We ran ωB97X-D3(BJ) on an intermediate of the gas-phase ligand exchange TiI4 + Ga(CH3)3 → Ti(CH3)I3 + Ga(CH3)2I (singlet, with both the old and the new bonds) and found that its Ga–I distance (bond formed in the reaction) is 2.68 angstrom and its gallium-iodine bond order from Mayer analysis for the bond that the reaction forms is 0.43.

We ran ωB97M-V/SMD//B3LYP-D4 on the first transition state in the aqueous cleavage of the Si-H bond of SiH2(OH)-H by HF2⁻ (3 further explicit waters, etchant at 1 mol/L, associative path; at this point: Si-F forms) and found that its Wiberg bond order between the central Si and the leaving H is 0.90, its IAO charge on the central Si atom is 1.03 e, its IAO partial charge of the leaving hydrogen atom is -0.20 e and its Wiberg bond index (WBI) for the incipient Si–F bond is 0.19.